According to r²SCAN, a regular In-O bond near the interface of amorphous Al2O3 on amorphous In3GaZn2O8 (3.3 Å into the amorphous In3GaZn2O8 from interface 2, total charge 0, reaction: In-O + H2 → In-H + H-O) (remark: one path at one site in one model; the bonds that change differ from those named; an end point may not be fully relaxed; more than one step, with one saddle converged; the path dips below its end; only H's modes are counted; not checked against measurements) has a ΔE_ZPE‡ (forward, H) of -0.055 eV, a ZPE correction to the forward barrier (D) of -0.039 eV, a zero-point correction to the reverse barrier with hydrogen of -0.134 eV, a zero-point shift of the backward barrier, ²H of -0.095 eV, a reaction-energy shift from zero-point motion for ¹H of 0.080 eV and a ΔZPE of reaction for D of 0.057 eV.
At the r²SCAN level, a threefold-coordinated As with a dangling bond (bonded to three Ga) near the HfO2/GaAs(110) interface (1.3 Å into the GaAs from interface 1, the upper (110) face of GaAs against HfO2, total charge 0, reaction: As• + H2 → As-H + H) (remark: one path at one site in one model; the released atom ends up bonded, not free; an end point may not be fully relaxed; the path dips below its start; the reactants have a lower arrangement; only H's modes are counted; not checked against measurements) shows a ΔE_ZPE‡ (forward, H) of -0.091 eV, a ZPE correction to the forward barrier (D) of -0.065 eV, a zero-point correction to the reverse barrier with hydrogen of -0.030 eV, a zero-point shift of the backward barrier, ²H of -0.021 eV, a reaction-energy shift from zero-point motion for ¹H of -0.061 eV and a ΔZPE of reaction for D of -0.043 eV.
According to r²SCAN, a regular O atom near the interface of amorphous Al2O3 on β-Ga2O3(-201) (1.1 Å into the amorphous Al2O3 from interface 1, total charge +1, reaction: O-H → H on another O, sought towards the channel's middle) (remark: one path at one site in one model; the start is hardly a minimum; the end is hardly a minimum; only H's modes are counted, with one too many at the saddle; not checked against measurements) has a ΔE_ZPE‡ (forward, H) of -0.069 eV, a ZPE correction to the forward barrier (D) of -0.049 eV, a zero-point correction to the reverse barrier with hydrogen of -0.078 eV, a zero-point shift of the backward barrier, ²H of -0.055 eV, a reaction-energy shift from zero-point motion for ¹H of 0.009 eV and a ΔZPE of reaction for D of 0.006 eV.
According to r²SCAN, a threefold-coordinated Si atom (C_3≡Si•) near the interface of SiO2 on polar 4H-SiC faces (0.8 Å into the 4H-SiC from interface 1, the Si face, (0001), of 4H-SiC against SiO2, total charge 0, reaction: Si• + NH3 → Si-NH2 + H) (remark: one path at one site in one model; an end point may not be fully relaxed; more than one step, with one saddle converged; the path dips below its start; only H's modes are counted; not checked against measurements) has a ΔE_ZPE‡ (forward, H) of -0.195 eV, a ZPE correction to the forward barrier (D) of -0.138 eV, a zero-point correction to the reverse barrier with hydrogen of 0.015 eV, a zero-point shift of the backward barrier, ²H of 0.011 eV, a reaction-energy shift from zero-point motion for ¹H of -0.210 eV and a ΔZPE of reaction for D of -0.149 eV.
According to r²SCAN, a regular Ga-O bond near the interface of amorphous Al2O3 on amorphous InGa3Zn2O8 (0.9 Å into the amorphous InGa3Zn2O8 from interface 2, total charge 0, reaction: Ga-O + H2O → Ga-OH + H-O) (remark: one path at one site in one model; the reactants have a lower arrangement; only H's modes are counted, with one too many at the saddle; not checked against measurements) has a ΔE_ZPE‡ (forward, H) of -0.044 eV, a ZPE correction to the forward barrier (D) of -0.031 eV, a zero-point correction to the reverse barrier with hydrogen of -0.053 eV, a zero-point shift of the backward barrier, ²H of -0.038 eV, a reaction-energy shift from zero-point motion for ¹H of 0.009 eV and a ΔZPE of reaction for D of 0.006 eV.
At the r²SCAN level, O vacancy near the amorphous Al2O3/amorphous InGaZnO4 interface (5.1 Å into the amorphous Al2O3 from interface 1, total charge +2, reaction: H in the O vacancy + H on a nearby anion → the vacancy + H2) (remark: one path at one site in one model; only H's modes are counted; not checked against measurements) shows a ΔE_ZPE‡ (forward, H) of -0.124 eV, a ZPE correction to the forward barrier (D) of -0.088 eV, a zero-point correction to the reverse barrier with hydrogen of -0.028 eV, a zero-point shift of the backward barrier, ²H of -0.020 eV, a reaction-energy shift from zero-point motion for ¹H of -0.097 eV and a ΔZPE of reaction for D of -0.069 eV.
At the r²SCAN level, a regular O atom near the interface of amorphous HfO2 on amorphous InGaZn4O7 (6.7 Å into the amorphous InGaZn4O7 from interface 1, total charge +1, reaction: O-H → H on another O, sought towards the channel's middle) (remark: one path at one site in one model; the start is hardly a minimum; only H's modes are counted, with one too many at the saddle; not checked against measurements) shows a ΔE_ZPE‡ (forward, H) of -0.061 eV, a ZPE correction to the forward barrier (D) of -0.043 eV, a zero-point correction to the reverse barrier with hydrogen of -0.090 eV, a zero-point shift of the backward barrier, ²H of -0.063 eV, a reaction-energy shift from zero-point motion for ¹H of 0.029 eV and a ΔZPE of reaction for D of 0.020 eV.
According to r²SCAN, a threefold-coordinated N with a dangling bond (bonded to three Ga) near the Al2O3/GaN(0001) interface (1.0 Å into the GaN from interface 2, the N face, (000-1), of GaN against Al2O3, total charge 0, reaction: N• + H2 → N-H + H) (remark: one path at one site in one model; the start is hardly a minimum; only H's modes are counted; not checked against measurements) has a ΔE_ZPE‡ (forward, H) of -0.023 eV, a ZPE correction to the forward barrier (D) of -0.016 eV, a zero-point correction to the reverse barrier with hydrogen of -0.010 eV, a zero-point shift of the backward barrier, ²H of -0.007 eV, a reaction-energy shift from zero-point motion for ¹H of -0.013 eV and a ΔZPE of reaction for D of -0.009 eV.
At the r²SCAN level, a Si dangling bond (backed by three Si, a centre of the Pb family) near the interface of Si2N2O on (001)-oriented Si (0.8 Å into the Si from interface 1, total charge 0, reaction: Si• + H2O → Si-OH + H) (remark: one path at one site in one model; the bonds that change differ from those named; the released atom ends up bonded, not free; only H's modes are counted; not checked against measurements) shows a ΔE_ZPE‡ (forward, H) of -0.233 eV, a ZPE correction to the forward barrier (D) of -0.164 eV, a zero-point correction to the reverse barrier with hydrogen of -0.143 eV, a zero-point shift of the backward barrier, ²H of -0.101 eV, a reaction-energy shift from zero-point motion for ¹H of -0.090 eV and a ΔZPE of reaction for D of -0.063 eV.
According to r²SCAN, a Si dangling bond (backed by two O and one Ge) near the interface of SiO2 on Ge(001) (1.1 Å into the amorphous SiO2 from interface 2, total charge 0, reaction: Si• + HF → Si-F + H) (remark: one path at one site in one model; the released atom ends up bonded, not free; only H's modes are counted, with one too many at the saddle; not checked against measurements) has a ΔE_ZPE‡ (forward, H) of -0.063 eV, a ZPE correction to the forward barrier (D) of -0.044 eV, a zero-point correction to the reverse barrier with hydrogen of -0.073 eV, a zero-point shift of the backward barrier, ²H of -0.052 eV, a reaction-energy shift from zero-point motion for ¹H of 0.011 eV and a ΔZPE of reaction for D of 0.008 eV.
According to r²SCAN, an O vacancy near the interface of amorphous SiO2 on amorphous InGaZnO4 (1.6 Å into the amorphous SiO2 from interface 1, total charge +1, reaction: H in the O vacancy → the vacancy + H on a nearby anion) (remark: one path at one site in one model; may include a change elsewhere in the stack; only H's modes are counted; not checked against measurements) has a ΔE_ZPE‡ (forward, H) of -0.064 eV, a ZPE correction to the forward barrier (D) of -0.045 eV, a zero-point correction to the reverse barrier with hydrogen of -0.145 eV, a zero-point shift of the backward barrier, ²H of -0.102 eV, a reaction-energy shift from zero-point motion for ¹H of 0.081 eV and a ΔZPE of reaction for D of 0.057 eV.
At the r²SCAN level, a near-interface Si dangling-bond defect backed by one Si and two O in SiO2 on Si(111) (1.4 Å into the amorphous SiO2 from interface 1, total charge +1, reaction: Si-H + H on an anion → bare Si + H2) (remark: one path at one site in one model; the reactants have a lower arrangement; only H's modes are counted; the same calculation in HSE06 missed its lab check) shows a ΔE_ZPE‡ (forward, H) of -0.176 eV, a ZPE correction to the forward barrier (D) of -0.125 eV, a zero-point correction to the reverse barrier with hydrogen of -0.029 eV, a zero-point shift of the backward barrier, ²H of -0.021 eV, a reaction-energy shift from zero-point motion for ¹H of -0.147 eV and a ΔZPE of reaction for D of -0.104 eV.
According to r²SCAN, a near-interface Ga dangling bond with three N back-bonds at Al2O3/Al0.25Ga0.75N(0001) (0.9 Å into the Al0.25Ga0.75N from interface 1, the Ga face, (0001), of Al0.25Ga0.75N against Al2O3, total charge +1, reaction: Ga-H + H on an anion → bare Ga + H2) (remark: one path at one site in one model; only H's modes are counted; not checked against measurements) has a ΔE_ZPE‡ (forward, H) of -0.089 eV, a ZPE correction to the forward barrier (D) of -0.063 eV, a zero-point correction to the reverse barrier with hydrogen of -0.013 eV, a zero-point shift of the backward barrier, ²H of -0.009 eV, a reaction-energy shift from zero-point motion for ¹H of -0.076 eV and a ΔZPE of reaction for D of -0.054 eV.
According to r²SCAN, O vacancy near the amorphous HfO2/amorphous Al2O3 interface (0.1 Å into the amorphous Al2O3 from interface 1, total charge +1, reaction: H in the O vacancy → the vacancy + H on a nearby anion) (remark: one path at one site in one model; only H's modes are counted; not checked against measurements) has a ΔE_ZPE‡ (forward, H) of -0.052 eV, a ZPE correction to the forward barrier (D) of -0.037 eV, a zero-point correction to the reverse barrier with hydrogen of -0.132 eV, a zero-point shift of the backward barrier, ²H of -0.093 eV, a reaction-energy shift from zero-point motion for ¹H of 0.080 eV and a ΔZPE of reaction for D of 0.056 eV.
At the r²SCAN level, O vacancy near the amorphous Al2O3/amorphous InGaZn4O7 interface (2.1 Å into the amorphous Al2O3 from interface 2, total charge +1, reaction: H in the O vacancy → the vacancy + H on a nearby anion) (remark: one path at one site in one model; the reactants have a lower arrangement; only H's modes are counted; not checked against measurements) shows a ΔE_ZPE‡ (forward, H) of -0.061 eV, a ZPE correction to the forward barrier (D) of -0.043 eV, a zero-point correction to the reverse barrier with hydrogen of -0.171 eV, a zero-point shift of the backward barrier, ²H of -0.121 eV, a reaction-energy shift from zero-point motion for ¹H of 0.110 eV and a ΔZPE of reaction for D of 0.078 eV.
At the r²SCAN level, an N-Si2Ga dangling bond near the polar GaN/Si3N4 interfaces (1.5 Å into the amorphous Si3N4 from interface 1, the Ga face, (0001), of GaN against Si3N4, total charge 0, reaction: N-H → bare N + H on a nearby anion) (remark: one path at one site in one model; only H's modes are counted; not checked against measurements) shows a ΔE_ZPE‡ (forward, H) of -0.145 eV, a ZPE correction to the forward barrier (D) of -0.103 eV, a zero-point correction to the reverse barrier with hydrogen of -0.136 eV, a zero-point shift of the backward barrier, ²H of -0.096 eV, a reaction-energy shift from zero-point motion for ¹H of -0.009 eV and a ΔZPE of reaction for D of -0.006 eV.
At the r²SCAN level, O vacancy near the amorphous La2O3/amorphous SiO2 interface (3.1 Å into the amorphous La2O3 from interface 1, total charge +1, reaction: H in the O vacancy → the vacancy + H on a nearby anion) (remark: one path at one site in one model; a lower spin state wasn't relaxed; only H's modes are counted; not checked against measurements) shows a ΔE_ZPE‡ (forward, H) of -0.022 eV, a ZPE correction to the forward barrier (D) of -0.016 eV, a zero-point correction to the reverse barrier with hydrogen of -0.132 eV, a zero-point shift of the backward barrier, ²H of -0.093 eV, a reaction-energy shift from zero-point motion for ¹H of 0.110 eV and a ΔZPE of reaction for D of 0.078 eV.
At the r²SCAN level, a Si dangling bond (backed by one Ge, one O and one Si) near the interface of SiO2 on Si0.5Ge0.5(001) strained to Si (0.7 Å into the Si0.5Ge0.5 from interface 2, total charge +1, reaction: among the atoms of Si-H + H on an anion, a step that breaks O-H and forms H-H) (remark: one path at one site in one model; a more direct path may be much lower; only H's modes are counted; the same calculation in HSE06 missed its lab check) shows a ΔE_ZPE‡ (forward, H) of -0.100 eV, a ZPE correction to the forward barrier (D) of -0.071 eV, a zero-point correction to the reverse barrier with hydrogen of -0.007 eV, a zero-point shift of the backward barrier, ²H of -0.005 eV, a reaction-energy shift from zero-point motion for ¹H of -0.094 eV and a ΔZPE of reaction for D of -0.066 eV.
According to r²SCAN, a Si dangling bond (backed by two N and one O) near the interface of Si4O5N2 on Si(001) (4.1 Å into the amorphous Si4O5N2 from interface 1, total charge 0, reaction: Si-F + H2O → Si-OH + HF) (remark: one path at one site in one model; an end point may not be fully relaxed; the path dips below its end; the products have a lower arrangement; only H's modes are counted; not checked against measurements) has a ΔE_ZPE‡ (forward, H) of -0.143 eV, a ZPE correction to the forward barrier (D) of -0.101 eV, a zero-point correction to the reverse barrier with hydrogen of -0.109 eV, a zero-point shift of the backward barrier, ²H of -0.077 eV, a reaction-energy shift from zero-point motion for ¹H of -0.035 eV and a ΔZPE of reaction for D of -0.025 eV.
According to r²SCAN, O vacancy near the amorphous HfO2/amorphous In2O3 interface (0.0 Å into the amorphous HfO2 from interface 1, total charge +1, reaction: H in the O vacancy → the vacancy + H on a nearby anion) (remark: one path at one site in one model; may include a change elsewhere in the stack; more than one step, with one saddle converged; only H's modes are counted; not checked against measurements) has a ΔE_ZPE‡ (forward, H) of -0.038 eV, a ZPE correction to the forward barrier (D) of -0.027 eV, a zero-point correction to the reverse barrier with hydrogen of -0.178 eV, a zero-point shift of the backward barrier, ²H of -0.126 eV, a reaction-energy shift from zero-point motion for ¹H of 0.140 eV and a ΔZPE of reaction for D of 0.099 eV.
At the r²SCAN level, an O vacancy near the interface of Al2O3 on Si(001) (0.2 Å into the amorphous Al2O3 from interface 1, the upper (001) face of Si against Al2O3, total charge 0, reaction: among the atoms of the O vacancy + H2, a step that breaks Si-Si, Al-O, O-Al, O-Al and H-H and forms Si-H, Si-H, Si-H and Al-H) (remark: one path at one site in one model; a more direct path may be much lower; only H's modes are counted; not checked against measurements) shows a ΔE_ZPE‡ (forward, H) of -0.041 eV, a ZPE correction to the forward barrier (D) of -0.029 eV, a zero-point correction to the reverse barrier with hydrogen of -0.092 eV, a zero-point shift of the backward barrier, ²H of -0.065 eV, a reaction-energy shift from zero-point motion for ¹H of 0.051 eV and a ΔZPE of reaction for D of 0.036 eV.
At the r²SCAN level, a Si dangling bond (backed by two Ge and one O) near the interface of HfO2/SiO2 on Si0.75Ge0.25(001) strained to Si (0.4 Å into the Si0.75Ge0.25 from interface 4, the lower (001) face of Si0.75Ge0.25 against SiO2, total charge 0, reaction: Si• + NH3 → Si-NH2 + H) (remark: one path at one site in one model; the bonds that change differ from those named; the end was held apart, and is no minimum; the released atom ends up bonded, not free; a doubtful saddle; no saddle lies above both ends; only H's modes are counted; not checked against measurements) shows a ΔE_ZPE‡ (forward, H) of -0.232 eV, a ZPE correction to the forward barrier (D) of -0.164 eV, a zero-point correction to the reverse barrier with hydrogen of 0.000 eV, a zero-point shift of the backward barrier, ²H of 0.000 eV, a reaction-energy shift from zero-point motion for ¹H of -0.232 eV and a ΔZPE of reaction for D of -0.164 eV.
According to r²SCAN, an N dangling bond (backed by three Ga) near the interface of SiO2 on the polar faces of GaN (1.0 Å into the GaN from interface 2, the N face, (000-1), of GaN against SiO2, total charge 0, reaction: N• + H2 → N-H + H) (remark: one path at one site in one model; the reactants have a lower arrangement; the products have a lower arrangement; only H's modes are counted; not checked against measurements) has a ΔE_ZPE‡ (forward, H) of -0.090 eV, a ZPE correction to the forward barrier (D) of -0.064 eV, a zero-point correction to the reverse barrier with hydrogen of -0.057 eV, a zero-point shift of the backward barrier, ²H of -0.040 eV, a reaction-energy shift from zero-point motion for ¹H of -0.033 eV and a ΔZPE of reaction for D of -0.023 eV.
According to r²SCAN, a Si dangling bond (backed by two Si and one Ge, a centre of the Pb family) near the interface of Si0.75Ge0.25(001)/SiO2 interface with Si0.75Ge0.25 pseudomorphically strained to Si (0.9 Å into the Si0.75Ge0.25 from interface 1, total charge 0, reaction: Si• + HF → Si-F + H) (remark: one path at one site in one model; the released atom ends up bonded, not free; only H's modes are counted, with one too many at the saddle; not checked against measurements) has a ΔE_ZPE‡ (forward, H) of -0.181 eV, a ZPE correction to the forward barrier (D) of -0.128 eV, a zero-point correction to the reverse barrier with hydrogen of -0.114 eV, a zero-point shift of the backward barrier, ²H of -0.081 eV, a reaction-energy shift from zero-point motion for ¹H of -0.066 eV and a ΔZPE of reaction for D of -0.047 eV.